First-principles data

| Compound | Symmetry | Functional | Result |
|---|---|---|---|
| PbBi2Po2S2 | R-3m | r2SCAN | r2SCAN gap without SOC 0.41 eV |
| TaRh3Zn2 | P4/mmm | r2SCAN | number of 5d electrons per tantalum atom in filled states 3.8; mean energy of the filled tantalum 5d states measured from the Fermi level -4.00 eV; number of 4d electrons per rhodium atom in filled states 8.5; mean energy of the filled rhodium 4d states measured from the Fermi level -3.02 eV; number of 3d electrons per zinc atom in filled states 10; mean energy of the filled zinc 3d states measured from the Fermi level -7.28 eV |
| Fr2TlYBr6 | Fm-3m | r2SCAN+rVV10 shifted to the HSE06 gap | zero-frequency electronic refractive index 1.83; ion-clamped dielectric constant 3.35; real part of the complex refractive index at 589 nm 1.88; Abbe number 24; photon energy at which the direct absorption coefficient reaches 1 μm⁻¹ 4.59 eV; calculated absorption edge offset above E_g 0.17 eV |
| Ca3Ga2Al4 | C2/m | r2SCAN | real part of the dielectric function at 633 nm 1.2; imaginary part of the relative permittivity at 633 nm 25 |
| Ba2MgO3 | C2/c | r2SCAN | modulus of rigidity (G) 36.1 GPa; Young's modulus E 93.7 GPa; Poisson ratio (ν) 0.30; D_calc 5.43 g/cm3; incompressibility K 75.8 GPa; universal anisotropy index A^U 0.47 |
| Fe2PaHfO8 | I-4m2 | r2SCAN+U | density of states at the Fermi level with spin-orbit coupling 0.30 per eV per atom |
| Ag2PdF7 | C2/c | r2SCAN | valence-band effective DOS at room temperature 3.6e+20 cm⁻³; energy separation to the next valence band of the same spin 0.00 eV; absolute VBM↑–VBM↓ separation 0.12 eV |
| Na3Mn2ScSe6 | C2/m | HSE06 | calculated E_gap 0.00 eV |